Computed values

CdS (cadmium sulfide) (Pm3̄n) | r²SCAN+rVV10 | computed smallest direct gap: 1.69 eV [measured: CdS (P63mc): band gap = 2.5 eV (298 K)]
BaSb (P-6m2) | DFT-HSE06 | computed smallest direct gap: 1.45 eV | computed band gap including spin-orbit coupling: 0.45 eV | computed spin-orbit-corrected direct band-gap energy: 1.27 eV
BaAg₄Te₃ (barium silver telluride) (P4/mmm) | DFT-HSE06 | computed smallest direct gap: 1.04 eV | computed band gap including spin-orbit coupling: 0.63 eV | computed spin-orbit-corrected direct band-gap energy: 0.87 eV
NaTl₂PuCl₆ (sodium thallium plutonium chloride) (P2₁/c) | DFT-HSE06 | computed smallest direct gap: 3.74 eV
CsBiZn₂Br₈ (cesium bismuth zinc bromide) (R3̄) | DFT-HSE06 | computed smallest direct gap: 3.70 eV | computed band gap including spin-orbit coupling: 2.62 eV | computed spin-orbit-corrected direct band-gap energy: 2.62 eV
K₃SnSe₃ (potassium tin selenide) (P2₁/c) | DFT-HSE06 | computed smallest direct gap: 2.59 eV | computed band gap including spin-orbit coupling: 2.55 eV | computed spin-orbit-corrected direct band-gap energy: 2.57 eV
BiOF (Pbcm) | DFT-HSE06 | computed smallest direct gap: 4.41 eV | computed band gap including spin-orbit coupling: 3.95 eV | computed spin-orbit-corrected direct band-gap energy: 3.95 eV [measured: BiOF (P4/nmm): band gap = 3.6 eV (approximate value), band gap = 3.6 eV (direct)]
Cu₂PuCl₆ (copper plutonium chloride) (P2₁/c) | r²SCAN+U+rVV10 | computed smallest direct gap: 0.66 eV | computed band gap including spin-orbit coupling: 0.72 eV
BaPd2F11 (I4/mcm) | DFT-HSE06 | computed smallest direct gap: 0.24 eV
NiZrF₆ (nickel zirconium fluoride) (Fm3̄m) | r²SCAN+U | computed smallest direct gap: 5.54 eV
AgZn₂GaTe₄ (silver zinc gallium telluride) (I4̄2m) | GW (G0W0 from r²SCAN) | computed smallest direct gap: 1.86 eV | Z(VBM): 0.78 | spectral weight of the quasiparticle peak at the CBM: 0.79 | computed band gap including spin-orbit coupling: 1.63 eV | computed spin-orbit-corrected direct band-gap energy: 1.63 eV
ThNH (F4̄3m) | DFT-HSE06 | computed smallest direct gap: 4.25 eV | computed band gap including spin-orbit coupling: 2.99 eV | computed spin-orbit-corrected direct band-gap energy: 3.71 eV
KCmSiSe₄ (P2₁) | r²SCAN+rVV10 | computed smallest direct gap: 2.55 eV
EuMg₂FeH₈ (europium magnesium iron hydride) (P3̄m1) | DFT-HSE06 | computed smallest direct gap: 2.07 eV
ordered Ba₁.₅Sr₀.₅Ge (Ibam) | DFT-HSE06 | computed smallest direct gap: 0.26 eV | computed band gap including spin-orbit coupling: 0.23 eV | computed spin-orbit-corrected direct band-gap energy: 0.23 eV
TcClF₃ (Cmmm) | DFT-HSE06 | computed smallest direct gap: 2.90 eV